DFT results

formula & symmetry & theory & barium 5p occupation number per atom & centroid of the occupied Ba 5p PDOS (E$_F$ = 0) [eV] & rhodium 4d occupation number per atom & centroid of the occupied Rh 4d PDOS (E$_F$ = 0) [eV] & tin 5s occupation number per atom & centroid of the occupied Sn 5s PDOS (E$_F$ = 0) [eV] \\
\hline
ordered BaRhSn$_{0.5}$Si$_{0.5}$ & P4mm, tetragonal & r2SCAN+rVV10 & 6.0 & -14.14 & 8.5 & -2.82 & 1.6 & -7.58 \\